Computed values

Compound	Symmetry	Method	Remark	Energy of mixing from CrCoPt2 and CrCoNi2 in the P4/mmm structure [meV/atom]
CrCoNiPt	Pmmm	r2SCAN	doubtful	-8.034